First-principles data

A Mn_Cu center in rhodium copper selenide RhCuSe₄ (P2/m) (substituted fraction x = 1/4) was studied in r²SCAN, where its cell parameter a equals 5.026 Å, its length of lattice vector b equals 3.664 Å, its lattice parameter c equals 6.648 Å, its mean dopant–neighbour distance over the 4 closest atoms equals 2.479 Å and its change in cell volume per atom equals -1.347 %.

A Ga_Al center in NbAuAl intermetallic (P6̄m2) (substituted fraction x = 1/12) was studied in r²SCAN, where its cell parameter a equals 4.388 Å, its lattice parameter c equals 3.032 Å, its mean dopant–neighbour distance over the 3 closest atoms equals 2.551 Å and its change in cell volume per atom equals -0.081 %.

Nb₅Mn₄Ru intermetallic (P4/mmm) was studied in PBEsol, where its cell parameter a equals 3.047 Å, its lattice parameter c equals 15.29 Å, its theoretical density equals 9.187 g cm⁻³, its average nearest-neighbor distance equals 2.626 Å and its smallest interatomic separation equals 2.604 Å.

Zr substituting for Y in YGaF6 (Fm-3m) (1 in 8) was studied in r²SCAN, where its cell parameter a equals 8.098 Å, its mean dopant–neighbour distance over the 6 closest atoms equals 2.134 Å and its change in cell volume per atom equals -0.485 %.

A S_P center in titanium platinum phosphide TiPt₅P (P4/mmm) (substituted fraction x = 1/4) was studied in r²SCAN, where its cell parameter a equals 3.940 Å, its lattice parameter c equals 6.909 Å, its mean dopant–neighbour distance over the 8 closest atoms equals 2.510 Å and its change in cell volume per atom equals 0.832 %.

Mo substituting for W in CrWN2 (Cm) (1 in 8) was studied in PBEsol, where its cell parameter a equals 4.909 Å, its length of lattice vector b equals 2.875 Å, its lattice parameter c equals 5.500 Å, its mean dopant–neighbour distance over the 6 closest atoms equals 2.138 Å and its change in cell volume per atom equals -0.177 %.

Within r²SCAN, the scandium indium aluminum nitride ScIn₃AlN₅ (Imm2) is found to have a cell parameter a of 3.437 Å, a length of lattice vector b of 3.439 Å, a lattice parameter c of 24.11 Å, a theoretical density of 5.669 g cm⁻³, an average nearest-neighbor distance of 2.080 Å and a smallest interatomic separation of 1.947 Å.

Within PBEsol, BaMg2PtAu (Fmm2) is found to have a cell parameter a of 6.185 Å, a length of lattice vector b of 6.196 Å, a lattice parameter c of 12.15 Å, a theoretical density of 8.245 g cm⁻³, an average nearest-neighbor distance of 2.847 Å and an average distance between Au and its 5 nearest neighbours of 2.786 Å.

Within PBEsol, the niobium gallium fluoride NbGaF₆ (P312) is found to have a cell parameter a of 5.617 Å and a lattice parameter c of 5.452 Å.

A Pd_Pt center (next to 8 Pt and 4 V) in V₂Pt₃ intermetallic (I4/mmm) (substituted fraction x = 1/15) was studied in r²SCAN, where its cell parameter a equals 2.708 Å, its lattice parameter c equals 19.43 Å, its mean dopant–neighbour distance over the 12 closest atoms equals 2.760 Å and its change in cell volume per atom equals -0.106 %.

Ni (Fm-3m) was studied in PBEsol, where its cell parameter a equals 3.464 Å. As measured, it has a = 3.52 Å.

TiNb₅C₂N₄ (P1) was studied in r²SCAN, where its cell parameter a equals 3.116 Å, its length of lattice vector b equals 6.245 Å and its lattice parameter c equals 6.993 Å.

Pt substituting for Pd (next to 10 Cu and 2 Pd) in Pd5Cu7 (C2/m) (6.67% Pt) was studied in r²SCAN, where its cell parameter a equals 11.10 Å, its length of lattice vector b equals 3.717 Å, its lattice parameter c equals 8.416 Å, its mean dopant–neighbour distance over the 12 closest atoms equals 2.632 Å and its change in cell volume per atom equals 0.169 %.

Within r²SCAN, a Pt_Ir center in iridium aluminum silicide IrAl₆Si₂ (P31m) (substituted fraction x = 1/6) is found to have a cell parameter a of 6.640 Å, a lattice parameter c of 3.765 Å, a mean dopant–neighbour distance over the 9 closest atoms of 2.577 Å and a change in cell volume per atom of 0.103 %.

Within r²SCAN, a Mo_Zr center (site 4 of 4) in ordered Zr₀.₅Ti₀.₅N (P4mm) (with 12.5% molybdenum) is found to have a cell parameter a of 3.125 Å, a lattice parameter c of 17.65 Å, a mean dopant–neighbour distance over the 6 closest atoms of 2.259 Å and a change in cell volume per atom of -1.420 %.

An Ir_Rh center in La₇Rh₃ intermetallic (P6₃mc) (substituted fraction x = 1/12) was studied in r²SCAN, where its cell parameter a equals 10.09 Å, its lattice parameter c equals 6.650 Å, its mean dopant–neighbour distance over the 9 closest atoms equals 3.185 Å and its change in cell volume per atom equals -0.043 %.